Simulation summary

wurtzite GaN with Sc on 8.33% of the cation sites ((0001) film at -3% biaxial strain, one quasi-random Ga44Sc4N48 cell, lowest unconstrained path found for polarization reversal in 48 formula units) was studied in r²SCAN+rVV10 (remark: not checked against measurements), where its switching barrier equals 123.2 meV per formula unit.
Within r²SCAN+rVV10, polar orthorhombic Hf0.5Zr0.5O2 whose cation sites are 6.25% Y and 3.12% Ce, with 1.56% of the O sites vacant to compensate (fully relaxed at zero stress, one Zr15Hf14Y2CeO63 special quasirandom structure, uniform switching path that exchanges the polar and spacer layers) (remark: not checked against measurements) is found to have a switching barrier of 44.8 meV per formula unit, an energy of the reversed state relative to the start, with the dopants left in place of 20.9 meV per formula unit and a spontaneous polarization (half the charge switched along c) of 46.3 μC/cm².
ZrO2:Al (Pca2₁, 6.25% cation-site substitution, 1.56% of O sites vacant for charge balance) ((001)-oriented film at -2% epitaxial strain, biaxial, one Zr30Al2O63 special quasirandom structure, uniform switching through the Pbcm phase, oxygen ions passing through the cation planes) was studied in r²SCAN+rVV10 (remark: not checked against measurements), where its switching barrier equals 116.4 meV per formula unit, its energy of the reversed state relative to the start, with the dopants left in place equals 19.8 meV per formula unit and its spontaneous polarization (half the charge switched along c) equals 66.4 μC/cm².
wz-GaN:Ca,Zr with 25% Ca and 25% Zr as percentages of all cation sites (0 GPa, one Ga24Ca12Zr12N48 quasirandom supercell, spatially uniform +P to −P switching through P6_3/mmc) was studied in PBEsol (remark: not checked against measurements), where its switching barrier equals 109.1 meV per formula unit, its energy of the reversed state relative to the start, with the dopants left in place equals -4.5 meV per formula unit and its spontaneous polarization (half the charge switched along c) equals 96.1 μC/cm².
Within r²SCAN, polar orthorhombic (Pca21) Hf0.5Zr0.5O2 with Gd on 6.25% of the cation sites and F on 3.12% of the anion sites (stress-free, one quasi-random Hf15Zr15Gd2O62F2 cell, uniform polarization reversal with oxygen crossing the cation planes, through Pbcm) (remark: not checked against measurements) is found to have a switching barrier of 150.5 meV per formula unit, an energy of the reversed state relative to the start, with the dopants left in place of 0.9 meV per formula unit and a spontaneous polarization (half the charge switched along c) of 66.3 μC/cm².
Ti-doped polar orthorhombic ZrO2 (Pca2₁) with Ti on 6.25% of cation sites ((111)-oriented film at +3% epitaxial strain, biaxial, one Zr30Ti2O64 special quasirandom structure, uniform switching through the Pbcm phase, oxygen ions passing through the cation planes) was studied in HSE06 on r²SCAN+rVV10 geometries (remark: not checked against measurements; the polar phase is strongly distorted), where its switching barrier equals 207.2 meV per formula unit.
wurtzite ZnO with Mg on 33.3% of the cation sites ((0001) film at +2% biaxial strain, one quasi-random Zn32Mg16O48 cell, lowest unconstrained path found for polarization reversal in 48 formula units) was studied in PBEsol (remark: not checked against measurements), where its switching barrier equals 47.0 meV per formula unit.
wz-AlN:Mg,Ta with 8.33% Mg and 4.17% Ta as percentages of all cation sites (0 GPa, one Al42Mg4Ta2N48 quasirandom supercell, spatially uniform +P to −P switching through P6_3/mmc) was studied in HSE06 on r²SCAN+rVV10 geometries (remark: not checked against measurements), where its switching barrier equals 172.3 meV per formula unit.
polar orthorhombic (Pca21) ZrO2 with Gd on 6.25% of the cation sites, Ce on 3.12% of the cation sites and compensating vacancies on 1.56% of the O sites (stress-free, one quasi-random Zr29Gd2CeO63 cell, lowest unconstrained path found for polarization reversal in 32 formula units) was studied in r²SCAN+rVV10 (remark: not checked against measurements), where its switching barrier equals 27.4 meV per formula unit.
Within r²SCAN, Si-doped polar orthorhombic ZrO2 (Pca2₁) with Si on 6.25% of cation sites ((001) epitaxial film, biaxial strain of -3%, alloy modelled by one Zr30Si2O64 SQS, spatially uniform switching via a tetragonal structure) (remark: not checked against measurements; the tetragonal structure is distorted) is found to have a switching barrier of 70.6 meV per formula unit, an energy of the reversed state relative to the start, with the dopants left in place of 14.4 meV per formula unit and a spontaneous polarization (half the charge switched along c) of 56.6 μC/cm².
Within HSE06 on r²SCAN+rVV10 geometries, B-doped wurtzite AlN with B on 8.33% of cation sites, filling adjacent (0001) planes one after another (zero stress, Al44B4N48 supercell, homogeneous polarization switching via the layered hexagonal phase) (remark: not checked against measurements) is found to have a switching barrier of 287.1 meV per formula unit.
w-AlN:Gd with Gd at 33.3% of cation sites ((0001) film biaxially strained by -3%, one Al32Gd16N48 SQS, P reversal in 48 f.u., lowest path found, path unconstrained) was studied in PBEsol (remark: not checked against measurements; the path passes a structure below both polar states), where its switching barrier equals 19.8 meV per formula unit.